Within AMSET without the carriers' screening of phonons (r²SCAN's bands fitted to HSE06's, with spin-orbit coupling), CuHg2AlTe4 (space group Pmn21, No. 31) is found to have a peak n-type thermoelectric power factor S²σ at 600 K along the most favorable axis, from AMSET of 6.2 μW/(cm K²), an AMSET n-type conductivity at 600 K for n = 10¹⁹ cm⁻³ of 370 S/cm and an electron mobility at n = 10¹⁹ cm⁻³ and 600 K (AMSET) of 231 cm²/Vs.
Hg2BeTe3 (space group Cmc21, No. 36) was studied in AMSET without the carriers' screening of phonons (r²SCAN's bands fitted to HSE06's, with spin-orbit coupling), where its peak n-type thermoelectric power factor S²σ at 600 K along the most favorable axis, from AMSET equals 5.9 μW/(cm K²), its AMSET n-type conductivity at 600 K for n = 10¹⁹ cm⁻³ equals 272 S/cm and its electron mobility at n = 10¹⁹ cm⁻³ and 600 K (AMSET) equals 170 cm²/Vs.